First-principles data

initially bare GaAs(110), after adsorbing 4.4 Br per nm², reaction Br(g) → Br(surface), 1.35 nm² cell by HSE06//r2SCAN+rVV10 (remark: r2SCAN+rVV10 missed its lab check on metals; a rebuilt layer, which a real surface needn't reach) => mean differential reaction energy over the range from zero to this coverage -2.56 eV
RuAl(110) slab with Al/Ru termination carrying adsorbed Al(CH$_{3}$CH(CH$_{2}$)CH$_{3}$) by rev-vdW-DF2 => smallest bond length between Al of the adsorbate and Ru of the surface 2.45 Å, minimum Al(ads)-Al(surf) bond distance 2.84 Å, internal Al-C bond length of the adsorbate 1.99 Å, longest C–C bond in the adsorbed species 1.54 Å
SiGe:Be (F-43m, N_Be = 7.3×10²⁰ cm⁻³, 3.12% of Si sites), ordered alloy, neutral dopants in a periodic supercell, undoped r2SCAN lattice parameters by DFT-r2SCAN (remark: the same calculation in HSE06 missed its lab check) => rigid-band optical mass change on switching on spin-orbit coupling (undoped host at the same hole concentration) 5 %
2H-phase MoTe$_{2}$ (P63/mmc) with 1.56% As-for-Te substitution (dopant concentration 4.1×10²⁰ cm⁻³), bulk layered structure, periodically repeated neutral impurities, r2SCAN+rVV10 lattice of the pure host, spin-orbit coupling not included by TASK on r2SCAN+rVV10 geometries (remark: not checked against measurements) => total magnetization per dopant atom 0.39 Bohr magnetons, magnetisation projected onto the As atom 0.04 Bohr magnetons, magnetic moment on the atoms neighboring As 0.12 Bohr magnetons
hafnium zirconate [Pc, no. 7], tungsten on the hafnium site complexed with a hafnium vacancy, polar orthorhombic phase, Hf and Zr in alternate (001) planes, charge -3, spin 1/2, about C1 symmetry, nucleus: Zr with 7 O at 1.94 to 2.46 Å, 3.87 Å from the atom with the most spin by PBEsol on HSE06 geometries => ∫(ρ↑ − ρ↓) dV over the atom's Voronoi cell 0.005 electrons
the gas-phase protolysis Ti(CH3O)3Br + CH3OH → Ti(CH3O)4 + HBr by collision-limit rate theory on r2SCAN-D4//ωB97X-D3(BJ) (remark: the same calculation in ωB97M-V missed its lab check on rates; no saddle was found, and the real rate may be far lower; a second search found a slower path, over a saddle) => log10 of the upper-bound bimolecular rate constant in cm³/(molecule·s) at 100 °C (high-pressure limit) -15.0, log10 of the upper-bound bimolecular rate constant in cm³/(molecule·s) at 200 °C (high-pressure limit) -14.0, log10 of the upper-bound bimolecular rate constant in cm³/(molecule·s) at 300 °C (high-pressure limit) -13.3, log10 of the upper-bound bimolecular rate constant in cm³/(molecule·s) at 400 °C (high-pressure limit) -12.8
transition state of the gas-phase reaction MoH2Cp2 + HOSiH2OSiH2OH → MoH(OSiH2OSiH2OH)Cp2 + H2, singlet path; path: direct proton transfer from the second OH; second reactant: a molecular model of a pair of neighbouring silanols; surface modeled: silica by ωB97X-D3(BJ) => r(Mo–H) for the bond being broken 2.32 Å, Mayer bond order (MBO) of the Mo–H bond being broken 0.20, H-O distance (shorter breaking bond) 0.99 Å, H-O Mayer bond order (shorter breaking bond) 0.86, H-O distance (longer breaking bond) 1.76 Å, H-O Mayer bond order (longer breaking bond) 0.04
hydrolysis of the Ge-H bond of Ge(SiH$_{3}$)$_{3}$-H (a cluster model of SiGe) by water assisted by H$_{3}$PO$_{4}$ in aqueous solution, 3 extra explicit H2O, [etchant] = 1 M, direct route, no adduct by ωB97M-V/SMD//B3LYP-D4 (remark: this method missed its lab check; the change with temperature is unreliable; ωB97M-V's barriers for Ge and SiGe are far above those from measured etch rates) => ΔG‡(80 °C, largest rise from reactants or any earlier minimum) 160.5 kJ mol⁻¹, per-bond log10 TST rate (rate in s⁻¹) for 1 M etchant at T = 80 °C -10.9, ΔG‡(160 °C, largest rise from reactants or any earlier minimum) 175.2 kJ mol⁻¹, per-bond log10 TST rate (rate in s⁻¹) for 1 M etchant at T = 160 °C -8.2
molybdenum [Im$\bar{3}$m, no. 229], ordered Mg-for-Mo substitution (1 per 16 Mo sites), charge-neutral Mo$_{15}$Mg cell with Pm-3m symmetry, uniaxial tensile loading along [100], all other stress components relaxed to zero by RPBE => σ$_{true}$ at 15% tensile strain 22.6 GPa
carborundum [P6$_{3}$mc, no. 186], P_C at an a-type edge threading dislocation, 4H crystal, dislocation running along [0001], b = 1/3⟨11-20⟩, plane of glide (1$\bar{1}$00), energetically preferred core of those found, line coverage of one defect per 10.1 Å by DFT-r2SCAN (remark: this method missed its lab check in Si; may not be converged with the cell's size; a better reconstructed core would probably bind less) => segregation energy from the bulk (charge state +1) to the dislocation core (charge state 0), Fermi level at mid-gap, sign chosen so that positive means attraction 4.02 eV, binding energy to the dislocation in charge state +1 (positive = attractive) 3.61 eV
Ga-Zn-O in the amorphous phase (Ga:Zn at. ratio 1:2), Ga atom (bonded to 4 O; 3.76 Å from the defect) at interstitial H (charge -1; as a hydroxyl; nearest metals Zn at 2.4 Å, Zn at 2.4 Å, Zn at 2.7 Å, Zn at 2.9 Å and Ga at 3.3 Å) by LAK on r2SCAN geometries (remark: such values missed their lab check; a learned potential made the glass; metals trap two of the electrons, and in HSE06 such forms are almost never as stable as charge +1; includes a lasting rearrangement of the glass) => ⁷¹Ga quadrupolar coupling constant C_Q 9.3 MHz
Ga-Zn-O in the amorphous phase (Ga:Zn at. ratio 5:1), O atom (bonded to 2 Ga and 1 Zn at 1.81 to 2.08 Å), pristine structure from quench run 6 by HSE06 on r2SCAN geometries (remark: such values missed their lab check; a learned potential made the glass) => NQCC C_Q for ¹⁷O 4.83 MHz
aniline adsorbed on bare WC(0001), ending in W, molecularly adsorbed at 1.14 per nm² by r2SCAN+rVV10 => adsorption-induced deformation energy of the surface 0.25 eV, ΔE$_{def}$ of the adsorbate 1.43 eV, ΔE$_{int}$ of the deformed adsorbate and slab -5.01 eV, nonlocal vdW term of the adsorption energy -0.83 eV
Pca2_1 ZrO$_{2}$ (001) slab in vacuum (6 cation layers), c-polar, 1×2 cell, 2 OH⁻ on the +P face and 2 H⁺ on the −P face, 1 Al-for-Zr and 1 F-for-O per 53 Å² cell, dopants in the surface cation layer at the −P end by r2SCAN on r2SCAN+rVV10 geometries (remark: the same calculation in r2SCAN+rVV10 missed its lab check; includes a rearrangement of a face with the dopants in the middle) => energy change on moving Al from the slab center to the given site (negative if downhill) -1.071 eV per Al
monoclinic hafnium(IV) oxide [P2$_{1}$/c, no. 14], tin on the hafnium site complexed with tungsten on the hafnium site, charge 0, spin 1, about C1 symmetry, nucleus: O with 1 W at 2.04 Å, 1 Hf at 2.05 Å and 1 Sn at 2.10 Å, 2.04 Å from the atom with the most spin by r2SCAN on HSE06 geometries => ¹⁷O quadrupolar coupling constant C$_{Q}$ 3.08 MHz, ∫(ρ↑ − ρ↓) dV over the atom's Voronoi cell 0.086 electrons
In-Zn-O in the amorphous phase (In:Zn at. ratio 2:1), In atom (neighbours O at 2.08, 2.11, 2.14, 2.29, 2.38 and 2.53 Å; nearest metal In at 3.15 Å; 2.24 Å from the defect) at an O vacancy (charge +2; the missing O was bonded to 3 In; nearest metals In at 2.0 Å, In at 2.0 Å, In at 2.2 Å, In at 3.4 Å and In at 3.4 Å) by DFT-r2SCAN (remark: not checked against measurements; a learned potential made the glass; without the cell's charged background, about 0.2 eV higher per unit of positive charge; with the core hole its sign may differ) => initial-state contribution to the In 1s binding energy shift from the average over In atoms in the defect-free film -0.03 eV, initial-state In 1s core-level binding energy shift relative to the same atom in the defect-free structure -0.31 eV
hexagonal lanthanum sesquioxide [P$\bar{3}$m1, no. 164], silicon on the lanthanum site complexed with an interstitial hydrogen atom, charge -2, C1 symmetry, local vibrational mode: the highest of 5 by DFT-r2SCAN (remark: the structure may be metastable in r2SCAN) => mode kinetic energy fraction on the defect H 0.97, angle between the c axis and the displacement of the defect H atom 88 deg
an extra F atom in amorphous Mo2C, in one cell, at the most stable site, with nearby atoms Mo 2.12, Mo 2.13, Mo 2.17, Mo 2.30 Å away, without zero-point energy by DFT-r2SCAN (remark: not checked against measurements; a site's energy may be too low, if the glass itself settled; a most stable site has a host atom moved to another place, and a lower one may have been missed; a learned potential made the glass) => energy change per atom on dissolving from F$_{2}$ gas into the most stable site -1.67 eV
reaction SiH$_{3}$CH$_{3}$* → CH$_{3}$* + SiH$_{3}$* on the Co/Si termination of CoSi(100) precovered by iPr-amd at 1.3 per nm², 1.56 nm² cell, iPr-amd: N,N'-diisopropylacetamidinate by optB88-vdW//rev-vdW-DF2 (remark: the same calculation in rev-vdW-DF2 missed its lab check on clean surfaces' barriers; the barrier may be too high, as the path starts above the reactants' lowest state) => activation barrier for the back reaction starting from separately adsorbed products 1.16 eV, transition-state energy referenced to the vapour-phase reactant 0.00 eV
reaction IrCl3* + H* → IrCl2* + HCl* on Si-terminated IrSi(011) (axes b < a < c) precovered with 12.7 H per nm², supercell area of 1.57 nm² by RPBE//rev-vdW-DF2 (remark: it may split as it lands; the layer rearranges into a higher form than its reference, and a lower one may exist; a lower path may have been missed) => E$_{act}$ vs. separately adsorbed reactants 0.91 eV
Ga-Zn-O in the amorphous phase (Ga:Zn at. ratio 1:5), O atom (of a hydroxyl; neighbours Zn at 1.98 Å (which has 4 O), Zn at 2.02 Å (4 O), Zn at 2.03 Å (4 O); H at 1.008 Å; 1.01 Å from the defect) at interstitial H (charge +1; as a hydroxyl; nearest metals Zn at 2.4 Å, Zn at 2.5 Å, Zn at 2.5 Å, Zn at 2.6 Å and Zn at 2.6 Å), broadening = 1 eV, energy calibrated to expt. ZnO peak by r2SCAN with a full core hole (remark: such values missed their lab check; a learned potential made the glass) => O K-edge XANES onset energy at σ = 0.25 Mb 533.63 eV, centre of gravity of the oxygen K-edge X-ray absorption spectrum over 528–548 eV 539.77 eV, location of the 1st of 2 maxima in the O K-edge absorption cross-section 536.3 eV, O K-edge NEXAFS peak energy (2nd peak out of 2) 539.3 eV
TiB2 [P6/mmm], Ge on B's site, rich limits set by the pure elements or spontaneous vacancies, ignoring other compounds by optB86b-vdW on r2SCAN geometries (remark: not checked against measurements; may not be converged with the cell's size) => solution energy of Ge under Ti-rich conditions, relative to bulk Ge 2.72 eV, solution energy of Ge under B-rich conditions, relative to bulk Ge 4.37 eV
vacuum-separated Hf$_{0.5}$Zr$_{0.5}$O$_{2}$ ($\bar{1}$11) slab containing 6 cation layers and constructed from the monoclinic structure (space group P21/c), alternate hafnium and zirconium planes, bare faces, 2 dysprosium in place of hafnium and 1 oxygen vacancy per 44 Å² cell, dopants in the first cation layer from the surface by r2SCAN+rVV10 (remark: not checked against measurements) => average change in bond vectors upon doping, cation layer 1 counted from the surface near the dopants 0.45 Å, average change in bond vectors upon doping, cation layer 2 counted from the surface near the dopants 0.08 Å, average change in bond vectors upon doping, cation layer 3 counted from the surface near the dopants 0.02 Å, average change in bond vectors upon doping, cation layer 4 counted from the surface near the dopants 0.01 Å, average change in bond vectors upon doping, cation layer 5 counted from the surface near the dopants 0.00 Å, average change in bond vectors upon doping, cation layer 6 counted from the surface near the dopants 0.00 Å
a shorted capacitor of polar (Pca21) Hf0.5Zr0.5O2 (001) between N-ended TiN(111) electrodes, 10 cation planes thick, ordered alloy, rock-salt TiN strained to fit the film, abrupt single-domain model, polarization counted from cubic fluorite by PBEsol on r2SCAN+rVV10 geometries (remark: the same calculation in HSE06 missed its lab check; an electrode reconstructed) => E$_{C}$ − E$_{F}$ at the interface that the polarisation points away from 2.29 eV, conduction-band offset from the electrode Fermi level (P toward the interface) 3.85 eV, p-type SBH (polarization away from the interface) 1.77 eV, hole Schottky barrier height with polarization pointing toward the interface 0.21 eV